| Formula | Space group | System | Theory | Remark | Result |
|---|---|---|---|---|---|
| an O vacancy near the interface of SiO2 on the polar faces of 4H-SiC (model 3) | - | 0.6 Å into the amorphous SiO2 from interface 1, the Si face, (0001), of 4H-SiC against SiO2, total charge 0, reaction: Si-Si + H2 → Si-H + H-Si | HSE06 + transition-state theory with a kT/h prefactor | one path at one site in one model; not checked against measurements | log10(k_forward [s⁻¹]), ZPE included, at 125 °C -21.3; log10(k_forward [s⁻¹]), ZPE included, at 400 °C -7.1; log10(k_rev/s⁻¹) with zero-point energy correction at 125 °C -2.2; log10(k_rev/s⁻¹) with zero-point energy correction at 400 °C 4.2 |
| TiSi2 | Cmcm | rearranged defect that replaces one Ti with B | DFT (r2SCAN) | - | point-defect relaxation volume from a 216-site supercell calculation -3.3 Å3; nearest defect atom–Si distance 2.01 Å; QTAIM charge of the B defect atom -1.96 e |
| the reaction Ir(hfac)(CO)2* → Ir(CF3C(O)CC(CF3)O)(CO)2* + H* on Ir(111) precovered with 5.0 O per nm² | - | 1.61 nm² cell, hfac: hexafluoroacetylacetonate | harmonic transition-state theory on r2SCAN+rVV10//rev-vdW-DF2 | the same calculation in rev-vdW-DF2 missed its lab check on clean surfaces' barriers; the barrier may be far too high, as the path may not begin at the reactant's lowest pose; may be too fast, as any rise to the separated fragments isn't counted | base-10 logarithm of the forward reaction rate constant in s⁻¹ at 200 °C 2.8; base-10 logarithm of the forward reaction rate constant in s⁻¹ at 300 °C 4.5; base-10 logarithm of the forward reaction rate constant in s⁻¹ at 400 °C 5.8; log10 of the reactive sticking probability at 300 °C, assuming no blocking by the layer 0.0 |
| wurtzite ZnO | - | copper on the zinc site complexed with magnesium on the zinc site, +1 charge state, S = 1, near-C1 symmetry | PBEsol on HSE06 geometries | - | total spin-up minus spin-down population of the Cu atoms 0.79 electrons; total spin-up minus spin-down population of the Mg atoms 0.00 electrons; total spin-up minus spin-down population of the O atoms 1.05 electrons; total spin-up minus spin-down population of the Zn atoms 0.16 electrons |